DFT results

| compound | functional | remark | log10 of the forward rate constant in s⁻¹ (200 °C) | log10 of the forward rate constant in s⁻¹ (300 °C) | log10 of the forward rate constant in s⁻¹ (400 °C) |
|---|---|---|---|---|---|
| hydrogen transfer from cyclo[C(CH3)(NCH3)N(CH3)SiH]* to the Ni/Si-terminated NiSi(010) surface (axes b < a < c), giving cyclo[C(CH3)(NCH3)N(CH3)Si]* + H* | harmonic transition-state theory on r²SCAN+rVV10//rev-vdW-DF2 | the same calculation in rev-vdW-DF2 missed its lab check on barriers; only an estimate, as no saddle converged | 11.2 | 11.4 | 11.5 |